DFT results

orthorhombic Pd4Si3 (space group Pnma), NSP calculation | DFT-r2SCAN | density 8.07 g/cm³ | cohesive energy 4.86 eV/atom | states at Fermi level 0.234 per eV per atom
LaMg3AlN4 (space group I41/a), no spin | DFT-r2SCAN | calculated least direct gap 2.12 eV
tetragonal LiMn2Pd3 (space group P4/mmm) | DFT-r2SCAN | magnetic moment 0.00 μB/atom
orthorhombic AgZrNSe (space group Pmn21) | DFT-HSE06 | calculated least direct gap 1.93 eV | calculated band gap with spin-orbit coupling 1.83 eV